Calculated properties

compound; space group; system; method; typical nearest-neighbour Si–Si separation [Å]; typical shortest Si–Zr distance for each Si atom [Å]; typical shortest Si–N distance for each Si atom [Å]; typical nearest-neighbour Zr–Zr separation [Å]; typical shortest Zr–N distance for each Zr atom [Å]; typical nearest-neighbour N–N separation [Å]
cubic ZrN (zirconium nitride); Fm3̄m, no. 225; Si randomly substituted for Zr, concentration 12% on the zirconium sublattice, 5.8 per 100 sites overall; PBEsol; 2.99; 2.97; 1.82; 3.15; 2.24; 2.95